First-principles data

compound	space group	functional	result
Na₄Sm₃TmS₈	R3̄m, no. 166	r²SCAN	ΔE(VB1–VB2) 0.00 eV
Ti6CoAs2	P-62m	r²SCAN	Bader partial charge averaged over Ti sites 1.04 e; Bader partial charge averaged over Co sites -2.38 e; Bader partial charge averaged over As sites -1.93 e